Calculated properties

## Ba3Sb2O8 (R-3m, #166), +2.4% biaxial strain in the (0001) plane
hybrid DFT (HSE06) results
perpendicular strain ε_⊥ along the (0001) normal: -1.483 %

## TaWMo2S8 (P3m1, #156), +0.5% biaxial strain in the (0001) plane
r²SCAN+D3(BJ) results
perpendicular strain ε_⊥ along the (0001) normal: -0.164 %

## Pb4SnS4Se (R-3m, #166), -2% biaxial strain in the (0001) plane
DFT (r2SCAN) results
perpendicular strain ε_⊥ along the (0001) normal: 2.047 %

## Ca2Al2Se5 (P-3m1), +1% biaxial strain in the (0001) plane
HSE06+D3 results
perpendicular strain ε_⊥ along the (0001) normal: -0.789 %